Computed values

[r2SCAN, without spin-orbit coupling, over all directions] Tl2Ge2O7 [P21/c]: average electron effective mass = 0.21 m₀